DFT-r2SCAN gives Y3NiGa2Al3 [P-62m, No. 189] a Ga 4p orbital occupancy per atom of 2.4, a Ga 4p-band center vs. EF (occupied states) of -2.26 eV, an Al 3p orbital occupancy per atom of 2.3 and an Al 3p-band center vs. EF (occupied states) of -3.06 eV.
DFT-r2SCAN predicts that Yb6RuO12 [R-3, No. 148] has a Drude plasma frequency of 0.79 eV, an rms electron group velocity at EF of 0.78 ×10⁵ m/s, a ρ0λ product of 64.9 ×10⁻¹⁶ Ω m², a lowest Drude plasma frequency of 0.76 eV, a Drude plasma energy (maximum over directions) of 0.85 eV and a resistivity × MFP along the best axis of 58.2 ×10⁻¹⁶ Ω m².
r2SCAN+rVV10 gives SiAs2Te4 [R-3m, No. 166] an average Bader charge of Si of 0.44 e, an average Bader charge of As of 0.16 e and an average Bader charge of Te of -0.19 e.
DFT-r2SCAN gives Na2AuSn3 [P6_3/mmc, No. 194] an elastic shear modulus of 20.1 GPa, a Young's modulus (Y) of 51.9 GPa, a Poisson's ratio σ of 0.29, a ρ_calc of 6.49 g cm⁻³, a hydrostatic bulk modulus of 40.1 GPa and a Ranganathan–Ostoja-Starzewski anisotropy index of 0.49.
r2SCAN+rVV10 predicts that LiMgGa2Br5 [Cmc2_1, No. 36] has a density of states effective mass of holes of 1.0 m0, a valence-band effective DOS at 300 K of 2.5e+19 per cm³ and an E(VB) − E(VB−1) of 0.23 eV.
DFT-r2SCAN predicts that Y2ZnGa3 [Pmm2] has a hyperbolic spectral bandwidth Δ(ħω) of 0.00 eV and a mean imaginary part of the interband dielectric function from 800 to 2500 nm of 18.
DFT-r2SCAN gives TiWB4 [Immm] a resistivity–mean free path product along the worst axis of 9.14 ×10⁻¹⁶ Ω m².
DFT-r2SCAN predicts that Y3ScSe4 [Cmmm] has a wavelength of the reflectance dip of 400 nm and a reflectance at the local minimum of the reflection spectrum of 5 %.
DFT-HSE06 gives YF3 (yttrium(III) fluoride) [P-3c1, No. 165] a computed direct band gap of 10.02 eV and a computed band-gap energy (incl. SOC) of 10.01 eV.
DFT-r2SCAN gives HfCuGe [I4/mmm] a stiffness matrix element C11 of 247 GPa, a stiffness matrix element C12 of 116 GPa, a stiffness matrix element C13 of 79.3 GPa, a stiffness matrix element C33 of 287 GPa, a stiffness matrix element C44 of 72.6 GPa and a stiffness matrix element C66 of 138 GPa.
r2SCAN+rVV10 predicts that Tl3Y2BiSe6 [C2/m, No. 12] has an average Bader charge of Tl of 0.57 e, an average Bader charge of Y of 1.95 e, an average Bader charge of Bi of 1.17 e and an average Bader charge of Se of -1.13 e.
DFT-r2SCAN gives KGaH2 [Cmcm, No. 63] a heat of formation of -0.31 eV atom⁻¹.